DFT results

crystal & case & method & remark & binding energy of the C 1s photoemission line (zero at the Fermi level, calibrated using one measured line) [eV] \\
\hline
bare W(110) & C atom (bonded to 3 H and N; one of 9 alike) of intact adsorbed Ta(NMe2)5, coverage 0.88 per nm² & RPBE ΔSCF on r²SCAN+rVV10 geometries & its lab check passed, but had no case like this; partly dissociated, with a bond stretched by over 18%; at best metastable, as a reacted form is lower & 285.16 \\